LDA gives Pt6Zn8Al(10-11) surface (R-3, #148) (11.7 Å film) (remark: doubtful: it includes the strain energy of another functional's geometry) a γ_surf of 1.72 J m-2.
SOGGA predicts that the (100) surface of Nb4Pt (C2/m) (6.6 Å film) (remark: doubtful: it includes the strain energy of another functional's geometry) has a γ_surf of 3.66 J m-2.
LDA gives Zr3NbPd2(110) surface (P4/mmm, #123) (9.5 Å film) (remark: doubtful: it includes the strain energy of another functional's geometry) a γ_surf of 2.05 J m-2.
r²SCAN predicts that the (110) surface of Y5Pd4In (P4/mmm) (4.9 Å film) has a γ_surf of 1.02 J m-2.
r²SCAN predicts that HgSe(100) surface (Pmn2_1, #31) (15.8 Å film) has a γ_surf of -0.06 J m-2.
BEEF-vdW predicts that Ti3MoC4(010) surface (C2/m, #12) (7.6 Å film) (remark: doubtful: it includes the strain energy of another functional's geometry) has a γ_surf of 3.25 J m-2.
optB88-vdW gives MgLaPd2(10-10) surface (R-3m, #166) (7.8 Å film) (remark: doubtful: it includes the strain energy of another functional's geometry) a γ_surf of 1.28 J m-2.
optB88-vdW predicts that Au4Ag3Al(110) surface (P4/mmm, #123) (8.4 Å film) (remark: doubtful: it includes the strain energy of another functional's geometry) has a γ_surf of 1.02 J m-2.
r²SCAN gives the (110) surface of Mg3VRh4 (P4/mmm) (4.3 Å film) a γ_surf of 1.71 J m-2.
r²SCAN+SOC predicts that the (110) surface of V4Pt5Au (P4/mmm) (3.8 Å film) (remark: doubtful: it includes the strain energy of another functional's geometry) has a γ_surf of 2.41 J m-2.
LDA predicts that the (010) surface of CaPb4S5 (Immm) (8.8 Å film) (remark: doubtful: it includes the strain energy of another functional's geometry) has a γ_surf of 0.42 J m-2.
r²SCAN gives gamma-MnO2(001) surface (C2/m, #12) (19.6 Å film) (remark: not the ground state) a γ_surf of 0.98 J m-2.